First-principles data

Formula & Symmetry & Functional & Result \\
\hline
orthorhombic Sm$_{3}$Lu$_{3}$MoTe$_{2}$ & Amm2 & r2SCAN & enthalpy of formation -0.65 eV/atom \\
ScCo4As2 & P42/mnm & r2SCAN & average volume per atom 13.4 A^3/atom \\
monoclinic RbBi$_{2}$AuO$_{4}$ & C2 & HSE06 & theoretical smallest valence-to-conduction band separation at the same k-point 3.48 eV; ρ 6.27 g cm⁻³ \\
orthorhombic NaY$_{2}$F$_{7}$ & Cmc2$_{1}$ & PBE & average volume per atom 13.9 A^3/atom \\